LDA on r²SCAN+rVV10 geometries run on free-standing rock-salt (Fm-3m) AlN(110) slab with 6 cation layers, bare (remark: not checked against measurements) finished: surface energy σ (mean of both faces) = 3.57 J/m^2, energy referenced to the bulk hexagonal wurtzite (P63mc) crystal = 1040.8 meV per cation, energy of the crystal that it was cut from relative to the bulk wurtzite (P63mc) phase = 188.1 meV per cation, magnitude of the vacuum potential step across the slab = 0.00 eV
DFT (PBEsol) run on polar Pca2₁ phase of Hf0.5Zr0.5O2 with 6.25 cat.% Ge and 6.25 cat.% Ti, stress-free, one quasi-random Hf14Zr14Ge2Ti2O64 cell (remark: not checked against measurements) finished: a-axis lattice constant = 5.261 Å, b-axis length = 4.990 Å, c-axis lattice constant = 5.033 Å
ωB97M-V//ωB97X-D3(BJ) run on the gas-phase dissociation Ti(NH2)2(NMe2)2⁺ → Ti(NH2)(NMe2)2⁺ + NH2 (remark: not checked against measurements) finished: dissociation energy at 0 K = 2.62 eV
CCSD(T)//ωB97X-D3(BJ) run on the gas-phase dissociative ionization e⁻ + IrBr4 → IrBr3⁺ + Br + 2 e⁻ (remark: not checked against measurements; a ground state's spin is unsure) finished: 0 K thermochemical threshold energy = 10.89 eV
DFT (r2SCAN) run on amorphous In-Ga-Zn-O (In:Ga:Zn = 1:3:6), Ga atom (bonded to 4 O; 3.27 Å from the defect) at interstitial H (charge -1; as H on metal; nearest metals Zn at 1.6 Å, Ga at 2.4 Å, Zn at 2.8 Å, Zn at 2.9 Å and Zn at 3.0 Å) (remark: not checked against measurements; a learned potential made the glass; usually not the lowest form at this charge; without the cell's charged background, about 0.2 eV higher per unit of positive charge; with the core hole its sign may differ) finished: initial-state Ga 1s binding energy relative to the average for gallium in the defect-free film = -0.30 eV, initial-state ΔBE(Ga 1s) vs. the same atom without the defect = -0.01 eV
B2GP-PLYP-D3(BJ)//ωB97X-D3(BJ) run on gaseous WOBr3⁻, triplet, anion of: tribromooxotungsten (remark: the singlet is spin-contaminated, so the true gap is probably about twice this) finished: ΔE(triplet → singlet) excluding zero-point energy = 0.26 eV
PBE0-D3(BJ) run on gas-phase reaction ZnCl(NHiPr) → ZnHCl + HN=CMe2 finished: magnitude of the imaginary frequency at the transition state = 738 cm^-1, internuclear distance of the partially broken C-H bond in the activated complex = 1.649 Å, internuclear distance of the partially broken Zn-N bond in the activated complex = 1.984 Å, forming Zn-H bond length in the transition state = 1.682 Å
TASK on r²SCAN+rVV10 geometries run on 2H-WS2:Nb (P63/mmc, [Nb] = 5.7×10²⁰ cm⁻³, 3.12% of W sites), bulk layered crystal, periodic array of neutral dopants, at the undoped r2SCAN+rVV10 lattice, no spin-orbit coupling (remark: not checked against measurements) finished: rms hole–impurity matrix element times supercell volume at momentum transfer 0.57 Å⁻¹, 0.52 eV from the band edge = 94 eV Å³